Simulation summary

[LC-ωPBE-D3(BJ)/SMD//B3LYP-D4] aqueous cleavage of the Si-O bond of Si(OH)2-O in the ring Si(OH)2O(SiH2O)2 (a cluster model of strained SiO2) by two HF, reactants plus 3 explicit H2O, preformed etchant complex conc. 1 M, associative mechanism (remark: this method missed its lab check; the change with temperature is unreliable): log10 of the Eyring rate constant per bond (s⁻¹) at 80 °C and 1 M preassociated etchant = 3.1